Simulation summary

Sr2DyNbO6 (P21/c), O vacancy, site 4e at 0.18 0.02 0.27, in the growth that favours it most / r2SCAN with HSE06 band edges (remark: further charges may be stable) / formation energy in the +2 charge state with the Fermi level at the valence band maximum -6.02 eV / formation energy in the +1 charge state with the Fermi level at the valence band maximum -2.47 eV / formation energy in the 0 charge state with the Fermi level at the valence band maximum 1.90 eV